Calculated properties

Within r²SCAN+rVV10, the band of the skeletal bend at N bonded to two C and Hf (mixed with the skeletal bend at Hf bonded to three N and two O; the 2nd highest in wavenumber of 3 such; 2 modes per cell) at the reacting site after the step O-H* + Hf(NEt2)4 → O-Hf(NEt2)3* + HNEt2 on hydroxylated (101) face of α-cristobalite SiO2 with 4.9 OH nm⁻² present as single silanols (lateral cell size 1.6 nm²) (remark: such values missed their lab check in r2SCAN+rVV10; the product may have lower forms; less sure, as it couples to atoms that were held) is found to have a lowest harmonic normal-mode frequency within the band of 477 cm^-1 and a highest harmonic frequency in the band of 499 cm^-1.